DFT results

Ru2Co2NiSi10 [#160], +1.5% uniaxial strain along [0001]; SevenNet-0 (machine-learned potential); volume: 13.8 Å³/atom
HfSnN2F2 [#115]; rVV10; hole mass (harmonic mean over directions): 1.633 m_e
PbNbO3 [#221]; MACE-MPA-0 (machine-learned potential); longitudinal speed of sound in a polycrystal: 5.356 km/s; transverse speed of sound in a polycrystal: 2.370 km/s; elastic Debye temperature: 330.9 K
Al2NP [P3m1]; PBE; energy of formation: -0.70 eV/atom
La2PbHfO6 [#148], at 2 GPa; PBE; lattice constant a: 6.176 Å; lattice constant c: 14.71 Å; density: 7.787 g/cm³; mean distance to the nearest neighbour: 2.187 Å; shortest distance from Pb to its first shell of neighbours: 2.538 Å; longest distance from Pb to its first shell of neighbours: 2.538 Å
InScO3 [#8]; PBEsol; energy of formation: -2.57 eV/atom
SnWTe8 [#89]; optB88-vdW; elastic constant C11: 48.48 GPa; elastic constant C12: 18.73 GPa; elastic constant C13: 3.28 GPa; elastic constant C33: 42.21 GPa; elastic constant C44: -6.11 GPa
InGa2SbBi2 [#156], +1.5% biaxial strain in the (0001) plane; r2SCAN; lattice constant a: 4.612 Å; lattice constant c: 11.02 Å; density: 6.495 g/cm³; mean distance to the nearest neighbour: 2.745 Å; shortest distance from Bi to its first shell of neighbours: 2.753 Å; longest distance from Bi to its first shell of neighbours: 2.923 Å
NaSn2 [#139]; PBE+D3; density of states within about 0.2 eV of the Fermi level: 0.464 states/eV per atom
WPtS2Se2 [C2/m]; r2SCAN+rVV10; energy of formation: -0.34 eV/atom
ZnSn3O4 [#99]; LDA; hole mass (harmonic mean over directions): 0.988 m_e
NaLiTaNbS6 [R3]; MACE-MPA-0+D3(BJ) (machine-learned potential); elastic constant C11: 65.24 GPa; elastic constant C12: 44.25 GPa; elastic constant C13: 32.77 GPa; elastic constant C33: 85.03 GPa; elastic constant C44: -9.41 GPa